DFT results

r2SCAN+D3(BJ) predicts that a neutral Mo-on-Re antisite (next to 6 S) in MoReS3Se (Cm) (24-atom cell) has a mean radial displacement of the defect's first coordination shell (positive outward) of 0.019 angstrom and a max. displacement of host atoms of 0.110 angstrom.
HSE predicts that the MoRh<sub>2</sub>Al(110) surface (P4/mmm) (7.9-Å-thick slab) (remark: doubtful: it includes the strain energy of another functional's geometry) has a surface energy γ of 2.63 J m-2.